DFT results

MgGdPtGe2 in I-4m2 was studied in DFT (PBEsol), where its average volume per atom equals 18.5 Å³/atom.
tetragonal ordered Sr$_{2.5}$Ca$_{0.5}$SnO in I4/mmm was studied in r2SCAN meta-GGA, where its average volume per atom equals 26.4 Å³/atom.
Within r2SCAN+D3(BJ)-ATM, triclinic Al$_{2}$SeSBr$_{2}$ in P$\bar{1}$ is found to have an average volume per atom of 27.5 Å³/atom.
Within r2SCAN meta-GGA, tetragonal Fe$_{2}$RuAl$_{3}$ in P4/mmm (remark: doubtful: it relaxed to a cell whose proportions differ from the given one's by over 8%) is found to have an average volume per atom of 12.8 Å³/atom.